Computed values

rev-vdW-DF2//r2SCAN+rVV10 run on Si(100)-(2×1):F with one F on each dimer atom, etch step (*Ge)(*Si)SiF2 → the surface without it + SiF2(g) (SiF2 leaving; once the site has reacted with 1 F2; Ge in place of one of the site's Si neighbours), 1.18 nm² cell (remark: r2SCAN+rVV10 missed its lab check on barriers; no saddle was found) finished: activation barrier = 2.43 eV, overall barrier (largest rise from any state to a later one, desorption included) = 2.43 eV
RPBE//r2SCAN+rVV10 run on OH-terminated α-cristobalite SiO2(101), 4.9 single SiOH/nm², reaction O-H* + Hf(MeCp)2Me(OMe) → O-Hf(MeCp)Me(OMe)* + MeCpH (first ligand exchange), 1.63 nm² cell (remark: r2SCAN+rVV10 missed its lab check on barriers) finished: activation barrier (from the adsorbed state) = 1.23 eV, transition-state energy (relative to the separated reactants) = 1.50 eV, reverse barrier (from the adsorbed products) = 0.76 eV, overall barrier (largest rise from any state to a later one, desorption included) = 1.71 eV